| Crystal | System | Theory | Lowest integrated spin density of one terminal H on the central Hf (Hirshfeld partitioning) | Highest spin population (Hirshfeld) on one monatomic H ligand of the Hf center |
|---|---|---|---|---|
| gaseous HfCpH3⁻ | doublet, anion of: (cyclopentadienyl)trihydridohafnium | ωB97X-D3(BJ) | 0.01 | 0.02 |